DFT results

When the point defect V_N^0 in CrZr31O15N33 (#1) (N-rich limit) is calculated with r2SCAN, the defect formation energy is 0.31 eV. When the point defect V_O^0 in Be2FeAl3O8 (#11) (O-rich limit) is calculated with r2SCAN+U, the defect formation energy is 5.62 eV. When the point defect V_Pd^0 in D024 HfPd3 (#194) (Pd-rich limit) is calculated with r2SCAN, the defect formation energy is 2.26 eV. When the point defect V_Pd^0 in PdSn2 (#225) (Pd-rich limit) is calculated with r2SCAN, the defect formation energy is 1.65 eV.